Computed values

Calculations on trigonal Hf₂NbMn₈Al (space group P3m1) with DFT-r2SCAN yield an E_form of -0.14 eV per atom.

Calculations on triclinic Ca₁₆HfV₁₅O₄₈ (space group P1̄) with r²SCAN+U yield an E_form of -2.99 eV per atom.